Simulation summary

Pt2LaSr4 (space group C2/c, no. 15) by DFT (r2SCAN) → theoretical density 5.86 g/cm^3, energy of cohesion 3.89 eV/atom
SnGaDy (space group Cmcm, no. 63) by DFT (r2SCAN) → theoretical density 8.12 g/cm^3, decomposition energy ΔEd (compound minus competing phases) 158 meV per atom, density of states at the Fermi energy 0.51 per eV per atom
BeNi11Ge4 (space group I4_1/amd, no. 141) by DFT (r2SCAN) → theoretical density 8.98 g/cm^3, decomposition energy ΔEd (compound minus competing phases) 33 meV per atom, energy of cohesion 4.64 eV/atom, density of states at the Fermi energy 0.43 per eV per atom
SnBa3Te (space group Pnma, no. 62) by DFT (r2SCAN) → theoretical density 4.37 g/cm^3, energy of cohesion 3.45 eV/atom, density of states at the Fermi energy 0.016 per eV per atom
ScWB3 (space group Cmcm) by DFT (r2SCAN) → theoretical density 8.74 g/cm^3, decomposition energy ΔEd (compound minus competing phases) 39 meV per atom, energy of cohesion 6.84 eV/atom, density of states at the Fermi energy 0.16 per eV per atom
TcNbLiN3 (space group P6_3mc, no. 186) by DFT (r2SCAN) → theoretical density 6.72 g/cm^3, decomposition energy ΔEd (compound minus competing phases) 217 meV per atom, energy of cohesion 5.42 eV/atom, density of states at the Fermi energy 0.40 per eV per atom
Ti4P3S (space group P-3m1, no. 164) by DFT (r2SCAN) → theoretical density 4.28 g/cm^3, energy of cohesion 5.33 eV/atom, density of states at the Fermi energy 0.409 per eV per atom
Sn7Pt2Bi2Er10Ge3O42 (space group C2/m, no. 12) by DFT (r2SCAN) → theoretical density 8.69 g/cm^3
SiS2 (space group Pna21) by r²SCAN+rVV10 → theoretical density 2.38 g/cm^3, decomposition energy ΔEd (compound minus competing phases) 33 meV per atom, energy of cohesion 4.38 eV/atom; vs expt.: SiS2 (Ibam): cohesive energy 4.21 eV per atom (heats of formation); SiS2 (orthorhombic, Ibam): density 2.02 g/cm³
VPtB5As2P4O26 (space group P2, no. 3) by DFT (r2SCAN) → theoretical density 3.60 g/cm^3, decomposition energy ΔEd (compound minus competing phases) 48 meV per atom, energy of cohesion 5.57 eV/atom
Fe5Al3 (space group Im-3m) by DFT (r2SCAN) → theoretical density 5.99 g/cm^3, decomposition energy ΔEd (compound minus competing phases) 101 meV per atom, energy of cohesion 4.39 eV/atom, density of states at the Fermi energy 0.78 per eV per atom
SnBaF6 (space group R-3, no. 148) by DFT (r2SCAN) → theoretical density 5.26 g/cm^3, decomposition energy ΔEd (compound minus competing phases) -105 meV per atom, energy of cohesion 4.69 eV/atom
NaHoSe2 (space group R-3m) by r²SCAN+rVV10 → theoretical density 5.79 g/cm^3, decomposition energy ΔEd (compound minus competing phases) -156 meV per atom
Al4Ag (space group R-3m, no. 166) by DFT (r2SCAN) → theoretical density 4.43 g/cm^3, decomposition energy ΔEd (compound minus competing phases) 10 meV per atom, energy of cohesion 3.45 eV/atom, density of states at the Fermi energy 0.31 per eV per atom
Li6Cd5SnSb4 (space group I-4) by r²SCAN+rVV10 → theoretical density 5.39 g/cm^3, decomposition energy ΔEd (compound minus competing phases) 65 meV per atom, energy of cohesion 2.31 eV/atom, density of states at the Fermi energy 0.15 per eV per atom
MoWScB6 (space group Pbam, no. 55) by DFT (r2SCAN) → theoretical density 7.62 g/cm^3, decomposition energy ΔEd (compound minus competing phases) 115 meV per atom, energy of cohesion 6.61 eV/atom, density of states at the Fermi energy 0.33 per eV per atom